Crystal, System, Theory, Remark, "Binding energy of the Co 2p3/2 photoemission line (zero at the Fermi level, calibrated using one measured line) [eV]"
pristine Co(0001), "surface Co atom (bonded to H and 9 Co; level with the adsorbate-free surface's top heavy atom; one of 2 alike) beside the adsorbed product of the step BH3 → BH2* + H*, 1.19 nm⁻² coverage", PBEsol ΔSCF on r2SCAN+rVV10 geometries, "its lab check passed, but had no case like this; its calibration, in a metal, may not carry over; the product may have lower forms; about the mean of a spin-split line", 778.20